Within r²SCAN, the (100) surface of W2TiVO8 (space group Imm2) (10.1 Å film) is found to have a calculated bandgap of 0.00 eV.
The (0001) surface of CdO (space group P6₃/m) (t_film = 5.6 Å) was studied in r²SCAN, where its specific surface energy equals 0.74 J m-2. When CdO (Fm-3m) is measured, the mean surface energy is 0.5 J/m² (rough surface enthalpy from heat of dissolution of powder, heat of solution calorimetry).
Within PBEsol, Co₅V (space group C2/m) (remark: doubtful) is found to have a volume of 10.5 Å³ per atom.
Within LDA, a neutral silicon vacancy defect (Vac(Si)) (site 2 of 2) in GeO₈Si₂Sn (space group P2) (supercell size: 24 atoms) is found to have a net spin magnetic moment per cell of 4 μB and a largest single-site spin moment (m_max) of 0.378 μB.
Within SevenNet-0 (machine-learned potential), neutral antisite tellurium on the antimony sublattice (Te(Sb)) in SbTeY₂ (space group R3̄m) (relative to the pure elements, supercell of 28 atoms) is found to have a defect formation energy of -0.24 eV.
Within HSE06, a neutral O interstitial in K2CdN12 (space group C2/m) (45-atom cell) is found to have a calculated electronic gap between occupied and empty levels of 2.018 eV, a net spin magnetic moment per cell of 2 μB and a largest single-site spin moment (m_max) of 0.633 μB.
A neutral Au interstitial in La2AuGe (space group P4/mmm) (32-atom cell) was studied in PBEsol, where its largest displacement magnitude among host-lattice atoms equals 1.108 angstrom.
Within HSE06, the (1 1 0) surface of CuMgPd₂ (space group Fm3̄m) (t_film = 4.3 Å) is found to have an electronic density of states near the Fermi level (within about 0.2 eV) of 0.220 states/eV per atom.
CrTi₂ (space group I4/mmm) was studied in PBEsol, where its lowest Γ-point phonon frequency excluding acoustic modes (imaginary reported as negative) equals 153.7 cm^-1.
Within HSE06, a phosphorus-for-sulfur substitution (P(S)) (site 1 of 2) in S₂TeZn₃ (space group Cc) (substitution level 1/12) (remark: doubtful: the moment doesn't fit the electron count, so bands are partly filled on this k-mesh) is found to have a calculated maximum gap around the Fermi energy of 2.241 eV, a calculated electronic gap between occupied and empty levels of 0.000 eV, a net spin magnetic moment per cell of 0.500 μB and a largest single-site spin moment (m_max) of 0.108 μB.
Within r²SCAN, Cd substituting for Au (6-fold site) in YPdAu4 (space group R3m) (6.25% Cd) is found to have an electronic density of states near the Fermi level (within about 0.4 eV) of 0.409 states/eV per atom.
Within r2SCAN+rVV10, a neutral germanium vacancy defect (Vac(Ge)) in CuGeMn₂ (space group P4/mmm) (supercell size: 32 atoms) (remark: doubtful) is found to have a net spin magnetic moment per cell of 53.71 μB.
A sulfur-for-oxygen substitution (S(O)) (3-fold site) in wolframite-type MoO₄Zn (substitution level 1/32) was studied in r²SCAN, where its calculated maximum gap around the Fermi energy equals 1.643 eV and its calculated electronic gap between occupied and empty levels equals 1.643 eV. When undoped MoO4Zn (wolframite, P2/c) is measured, the band gap is 3.22 eV.
AlCoMn₂ (space group F4̄3m) was studied in MS0, where its largest single-site spin moment (m_max) equals 3.554 μB.
Neutral antisite zinc on the palladium sublattice (Zn(Pd)) (next to 2 Hf, 4 Pd and 6 Zn) in HfPd₆Zn₅ (space group Cmmm) (supercell size: 36 atoms) was studied in BEEF-vdW, where its electronic density of states near the Fermi level (within about 0.4 eV) equals 0.384 states/eV per atom.
Within DD-PBE0, a nickel-for-iron substitution (Ni(Fe)) in FeLiO₈W₂ (space group C2/c) (substitution level 1/4) (remark: not the ground state) is found to have a calculated electronic gap between occupied and empty levels of 1.787 eV, a net spin magnetic moment per cell of 16 μB and a largest single-site spin moment (m_max) of 4.069 μB.
Ti2Pt2AlSb (space group I-42d) was studied in HSE06, where its calculated bandgap equals 1.52 eV.
Within r²SCAN, the (0 1 0) surface of Al₂Si₂Sr₃ (space group Immm) (t_film = 4.8 Å) is found to have an electronic density of states near the Fermi level (within about 0.2 eV) of 0.930 states/eV per atom.
The (0 0 1) surface of Mg₃O₆W (space group P2₁/c) (t_film = 11.3 Å) was studied in HSE06, where its calculated bandgap equals 4.60 eV.
Within PBEsol, AsGa₅N₂P₂ (space group Imm2) is found to have a compression modulus of 108 GPa.
Within PET-OMAD-S (machine-learned potential), the (112̄0) surface of GaSiSr (space group P6̄m2) (t_film = 22.9 Å) is found to have a specific surface energy of 0.79 J m-2.
Within PBEsol, a lead-for-scandium substitution (Pb(Sc)) in orthorhombic perovskite AlO₃Sc (substitution level 1/8) is found to have a net spin magnetic moment per cell of 1 μB and a largest single-site spin moment (m_max) of 0.191 μB.
A neutral lanthanum vacancy defect (Vac(La)) (next to 2 As, 3 S and 1 Se) in As₂La₆S₃Se (space group C2/m) (relative to the pure elements, supercell of 36 atoms) was studied in PBEsol, where its defect formation energy equals 3.51 eV.
MnPtGe (space group P-6m2) was studied in r2SCAN-L, where its electronic density of states near the Fermi level (within about 0.4 eV) equals 0.443 states/eV per atom, its spin polarization P close to the Fermi level equals -35.01 % and its largest single-site spin moment (m_max) equals 3.808 μB.
Within LDA, neutral antisite phosphorus on the arsenic sublattice (P(As)) (next to 3 Ga and 1 In) in As₃Ga₂In₃P₂ (space group Cm) (relative to the pure elements, supercell of 30 atoms) (remark: doubtful: it includes the strain energy of another functional's geometry) is found to have a defect formation energy of 0.04 eV.
A (100)-oriented film of AlPt₂ (around 11 angstroms thick, outermost platinum swapped out for gold) was studied in HISS, where its electronic density of states near the Fermi level (within about 0.2 eV) equals 0.313 states/eV per atom.
Within r²SCAN, B₃CCa₄Co₄ (space group I4mm) is found to have an electronic density of states near the Fermi level (within about 0.4 eV) of 0.448 states/eV per atom and a ΔH_mix relative to CaCoC (P4/nmm) and CaCoB (P4/nmm) of 4.156 meV atom⁻¹.
Within EAM (force field), Co₄FePd₃Pt₂ (space group Pmmm) is found to have a compression modulus of 202 GPa.
Within BEEF-vdW, VMnS4 (space group P-1) is found to have a magnetic moment of 0.66 μB/atom.
Mg substituting for Al in AlNbO4 (space group P2/c) (1 in 8) was studied in HSEsol, where its calculated electronic gap between occupied and empty levels equals 0.000 eV.
Within PBEsol, a chlorine-for-oxygen substitution (Cl(O)) in BaH₄O₄P₂ (space group Ccce) (substitution level 1/16) is found to have a calculated maximum gap around the Fermi energy of 2.200 eV and a calculated electronic gap between occupied and empty levels of 1.013 eV.
C₃N₂Zr₆ (space group C2/m) was studied in PBEsol, where its lowest Γ-point phonon frequency excluding acoustic modes (imaginary reported as negative) equals 185.3 cm^-1.